{"formula": "tungsten ruthenium boride WRuB4", "sg": "P-6m2, No. 187", "case": "Mo_W center, substitution level 1/4", "xc": "PBEsol", "substitution energy E_sub [eV]": -0.07}
{"formula": "Hf2PSe2", "sg": "R-3m, No. 166", "case": "Mo_Hf center, substitution level 1/14", "xc": "vdW-DF3-opt1", "remark": "doubtful: it includes the strain energy of another functional's geometry", "substitution energy E_sub [eV]": 2.42}
{"formula": "copper tin telluride Cu2SnTe3", "sg": "Imm2, No. 44", "case": "Hg_Cu center, substitution level 1/10", "xc": "r²SCAN", "substitution energy E_sub [eV]": 0.45}
{"formula": "RbPO3", "sg": "P21/c", "case": "Cs substituting for Rb, 1 in 8", "xc": "PBEsol", "remark": "doubtful: the cell isn't fully relaxed", "substitution energy E_sub [eV]": -0.01}
{"formula": "beta-NaFeO2-type MgSiN2", "case": "Cl_N center (site 2 of 2), substitution level 1/16", "xc": "r²SCAN", "substitution energy E_sub [eV]": 5.57}
{"formula": "Hf2ZrTiSe8", "sg": "P1", "case": "Sb substituting for Se (site 4 of 8), 1 in 16", "xc": "optPBE-vdW", "substitution energy E_sub [eV]": 2.39}
{"formula": "silver gallium telluride AgGaTe2", "sg": "I-42d, No. 122", "case": "Zr_Ag center, substitution level 1/8", "xc": "MACE-MPA-0+D3(BJ) (machine-learned potential)", "substitution energy E_sub [eV]": 0.42}
{"formula": "zirconium oxide Zr2O", "sg": "P-3m1, No. 164", "case": "N_O center, substitution level 1/9", "xc": "HSE06", "substitution energy E_sub [eV]": 1.41}
{"formula": "Ba3Ta2O7", "sg": "I4/mmm", "case": "Nb substituting for Ta, 1 in 4", "xc": "HSE06", "remark": "doubtful: it includes the strain energy of another functional's geometry", "substitution energy E_sub [eV]": 0.02}
{"formula": "Ni2As", "sg": "Fm-3m", "case": "Ag substituting for Ni, 1 in 16", "xc": "LDA", "remark": "doubtful: it includes the strain energy of another functional's geometry", "substitution energy E_sub [eV]": 1.47}
{"formula": "intermetallic Zr5Ga4", "sg": "P6_3/mcm, No. 193", "case": "Pb_Ga center (8-fold site), substitution level 1/16", "xc": "LDA", "remark": "doubtful: it includes the strain energy of another functional's geometry", "substitution energy E_sub [eV]": 1.47}
{"formula": "Nb6SnS8", "sg": "P-3", "case": "I substituting for S (6-fold site), 1 in 16", "xc": "vdW-DF3-opt2", "remark": "doubtful: it includes the strain energy of another functional's geometry", "substitution energy E_sub [eV]": 3.54}
{"formula": "LuAgTe2", "sg": "P-3m1", "case": "As substituting for Te, 1 in 18", "xc": "r²SCAN+D3(BJ)-ATM", "substitution energy E_sub [eV]": 1.03}
{"formula": "strontium copper oxide SrCuO2", "sg": "Cmcm, No. 63", "case": "La_Sr center, substitution level 1/8", "xc": "HSE06", "remark": "doubtful: it includes the strain energy of another functional's geometry", "substitution energy E_sub [eV]": -1.74}
{"formula": "tin germanide SnGe11", "sg": "P-4m2, No. 115", "case": "P_Ge center (site 1 of 6), substitution level 1/44", "xc": "r²SCAN", "remark": "doubtful", "substitution energy E_sub [eV]": 0.49}
{"formula": "Sc7Cl12", "sg": "R-3", "case": "Zr substituting for Sc (6-fold site), 1 in 14", "xc": "optPBE-vdW", "remark": "doubtful: it includes the strain energy of another functional's geometry", "substitution energy E_sub [eV]": 1.37}
{"formula": "intermetallic Ti3MoRh2", "sg": "P-3m1, No. 164", "case": "Ag_Rh center (next to 8 Ti), substitution level 1/12", "xc": "PET-OMat-S (machine-learned potential)", "substitution energy E_sub [eV]": 2.20}
{"formula": "scrutinyite-type SnO2", "case": "Y_Sn center, substitution level 1/8", "xc": "r²SCAN+D3(BJ)", "substitution energy E_sub [eV]": -2.42}
{"formula": "CaLa3Ti4O12", "sg": "Pm", "case": "F substituting for O (site 7 of 8), 1 in 24", "xc": "SevenNet-0 (machine-learned potential)", "substitution energy E_sub [eV]": 0.79}
{"formula": "Cu3Au-type NbIr3", "case": "W_Nb center, substitution level 1/8", "xc": "LAK", "remark": "doubtful: it includes the strain energy of another functional's geometry", "substitution energy E_sub [eV]": 1.49}
{"formula": "barium copper oxide Ba2CuO4", "sg": "I4/mmm, No. 139", "case": "Co_Cu center, substitution level 1/5", "xc": "r²SCAN+rVV10", "remark": "doubtful: it includes the strain energy of another functional's geometry", "substitution energy E_sub [eV]": -2.16}
{"formula": "1T-NbS2", "sg": "P-3m1, No. 164", "case": "As_S center, substitution level 1/18", "xc": "HSE06+D3(BJ)", "remark": "doubtful: the cells may differ in a second way, such as a distortion that only some of them made, so their differences needn't come from the stated change", "substitution energy E_sub [eV]": 1.52}
{"formula": "intermetallic ScHfPd6", "sg": "P4/mmm, No. 123", "case": "Ni_Pd center (next to 4 Hf and 8 Pd), substitution level 1/24", "xc": "r²SCAN", "substitution energy E_sub [eV]": 0.72}
{"formula": "intermetallic ZrFe2", "sg": "I4_1/amd, No. 141", "case": "Ti_Zr center, doped at 1 in 8, biaxially strained by -1.5% in the (001) plane", "xc": "PET-OMat-S (machine-learned potential)", "substitution energy E_sub [eV]": -0.08}
{"formula": "intermetallic CaAgAl6", "sg": "P4/mmm, No. 123", "case": "Pb_Al center (4-fold site), substitution level 1/24", "xc": "HSE06", "substitution energy E_sub [eV]": 0.92}
{"formula": "cobalt selenide CoSe", "sg": "R3m, No. 160", "case": "Bi_Se center, substitution level 1/15", "xc": "LDA", "remark": "doubtful: it includes the strain energy of another functional's geometry", "substitution energy E_sub [eV]": 1.57}
{"formula": "Ti3FeAl3Si2", "sg": "P31m", "case": "As substituting for Si, 1 in 6", "xc": "LAK", "remark": "doubtful: it includes the strain energy of another functional's geometry", "substitution energy E_sub [eV]": 0.19}
{"formula": "15R-SiC", "sg": "R3m, No. 160", "case": "Ru_Si center (site 2 of 5), substitution level 1/20", "xc": "r²SCAN", "substitution energy E_sub [eV]": 4.10}
{"formula": "tin titanium oxide SnTiO3", "sg": "P-1, No. 2", "case": "Ga_Sn center, substitution level 1/6", "xc": "HSE06", "substitution energy E_sub [eV]": 0.53}
{"formula": "Ga7N2P2As3", "sg": "P1", "case": "S substituting for N (site 2 of 2), 1 in 4", "xc": "PBEsol", "remark": "doubtful", "substitution energy E_sub [eV]": -1.03}
{"formula": "Zr5C3N2", "sg": "C2/m, No. 12", "case": "Ti_Zr center (site 3 of 3), substitution level 1/15", "xc": "r²SCAN", "substitution energy E_sub [eV]": 0.55}
{"formula": "ferroelectric LiTaO3", "sg": "R3c", "case": "As substituting for Li, 1 in 8", "xc": "LDA", "substitution energy E_sub [eV]": 5.93}